DFT results

According to DFT-PBEsol, the step along [1-10] on the (110) surface of RuAl in Pm-3m (unreconstructed, one layer high, from the vicinal (4 4 -1) surface with terraces 11.9 Å wide, lowest-energy edge termination in PBEsol at midway chemical potentials, whose least coordinated atom is Al with 7 neighbours, with 0.5 more Al atoms per period than the crystal and its terraces would have, mean over the Al atoms with 10 neighbours within 3.09 Å) has an outward relaxation perpendicular to the vicinal surface relative to the bulk-terminated position of -0.02 Å and an average bond length change relative to bulk of -0.4 %.
According to DFT-PBEsol, the step running along the [001] direction on the (110) facet of NiAl in Pm$\bar{3}$m, #221 (unreconstructed monolayer-high step on vicinal (430) with 14.2 Å wide terraces, second most favorable edge termination in PBEsol at the midpoint of the chemical potential range, 8-fold Ni as its least coordinated atom, Al-deficient by 0.5 atoms per step repeat compared with bulk plus terraces, at the 13-fold coordinated Al atom with a 2.98 Å bond cutoff) has an outward relaxation perpendicular to the vicinal surface relative to the bulk-terminated position of 0.01 Å and an average bond length change relative to bulk of -0.3 %.
According to DFT-PBEsol, the open step edge parallel to [1$\bar{1}$00] between (0001) terraces of Ru in P6$_{3}$/mmc, #194 (vicinal (1 1 $\bar{2}$ 14), 9.4 Å terraces, step height 1 ML, no reconstruction, avg. of 2 alternating steps, avg. over Ru sites with CN = 10 for r$_{cut}$ = 3.15 Å) has an outward relaxation perpendicular to the vicinal surface relative to the bulk-terminated position of 0.01 Å, an average bond length change relative to bulk of -0.3 % and an occupied d-band center relative to the Fermi level of -2.87 eV.
At the DFT-PBEsol level, the open step edge parallel to [11$\bar{2}$] between (111) terraces of Al$_{3}$Sc (L12 structure, unreconstructed, one layer high, from the vicinal (243) surface with terraces 8.6 Å wide, second lowest-energy edge termination in PBEsol at midway chemical potentials, whose least coordinated atom is Al with 6 neighbours, with 0.33 fewer Sc atoms per period than the crystal and its terraces would have, for the Sc atom with 10 neighbours within 3.46 Å) shows an outward relaxation perpendicular to the vicinal surface relative to the bulk-terminated position of 0.06 Å, an average bond length change relative to bulk of 0.3 % and an occupied d-band center relative to the Fermi level of -1.43 eV.
According to DFT-PBEsol, the step along [001] on the (110) surface of MoSi2 (C11b structure, unreconstructed, one layer high, from the vicinal (210) surface with terraces 6.8 Å wide, mean over the Si atoms with 6 neighbours within 3.13 Å) has an outward relaxation perpendicular to the vicinal surface relative to the bulk-terminated position of -0.02 Å and an average bond length change relative to bulk of -0.4 %.
At the DFT-PBEsol level, the step edge parallel to [0$\bar{1}$1] (vicinal tilt toward (100)) between (211) terraces of Mo in Im$\bar{3}$m, #229 (average over 8-fold coordinated Mo atoms (neighbors within 3.25 Å) on the stepped (833) surface with 9.9 Å wide terraces and unreconstructed single-layer steps) shows an outward relaxation perpendicular to the vicinal surface relative to the bulk-terminated position of -0.16 Å, an average bond length change relative to bulk of -3.0 % and an occupied d-band center relative to the Fermi level of -2.23 eV.
At the DFT-PBEsol level, the step running along the [1$\bar{1}$2] direction on the (110) facet of Cu in Fm$\bar{3}$m, #225 (average over 11-fold coordinated Cu atoms (neighbors within 3.03 Å) on the stepped (11 9 $\bar{1}$) surface with 10.3 Å wide terraces and unreconstructed single-layer steps) shows an outward relaxation perpendicular to the vicinal surface relative to the bulk-terminated position of 0.04 Å, an average bond length change relative to bulk of -0.4 % and an occupied d-band center relative to the Fermi level of -2.81 eV.
According to DFT-r2SCAN, Al (211) in Fm$\bar{3}$m, #225 (outermost Al atom of a relaxed 1×1 slab, thickness 15.5 Å, interlayer spacing 0.81 Å at the cleavage plane) has a vertical shift from the bulk lattice site (positive towards the vacuum) of -0.09 Å, an in-plane shift Δr$_{∥}$ from the bulk lattice site of 0.04 Å, a Bader charge of -0.02 e and a minimum Al-Al distance of 2.769 Å.
At the DFT-PBEsol level, the open step edge parallel to [11$\bar{2}$] between (111) terraces of CoSi$_{2}$ (CaF2 structure, unreconstructed (153) vicinal slab, single-height steps separated by 5.6 Å terraces ending in an intact Si-Co-Si sandwich, energetically preferred edge in PBEsol midway between the Si-rich and Co-rich limits, 1 additional Si per step period over bulk and terraces, most undercoordinated atom Si with 5 neighbors, for the cobalt atom having 7 neighbors in a 2.76 Å radius) shows an outward relaxation perpendicular to the vicinal surface relative to the bulk-terminated position of 0.06 Å, an average bond length change relative to bulk of 0.0 % and an occupied d-band center relative to the Fermi level of -2.21 eV.
According to DFT-PBEsol, the close-packed B-type step (triangular microfacet) on the (111) surface of NiSi$_{2}$ (fluorite-type, stepped (331) surface, no reconstruction, full Si-Ni-Si terrace termination, terrace width = 7.7 Å, step height = 1 layer, minimum-energy edge (PBEsol, mid-range μ), CN_min = 6 (Ni), stoichiometric, values for Ni with CN = 6 (r$_{cut}$ = 2.80 Å)) has an outward relaxation perpendicular to the vicinal surface relative to the bulk-terminated position of -0.12 Å, an average bond length change relative to bulk of -1.6 % and an occupied d-band center relative to the Fermi level of -2.91 eV.
According to DFT-PBEsol, the step along [011] on the (100) surface of Ir in Fm-3m (unreconstructed, one layer high, from the vicinal (7 -1 1) surface with terraces 9.5 Å wide, for the Ir atom with 7 neighbours within 3.25 Å) has an outward relaxation perpendicular to the vicinal surface relative to the bulk-terminated position of -0.17 Å, an average bond length change relative to bulk of -2.3 % and an occupied d-band center relative to the Fermi level of -2.84 eV.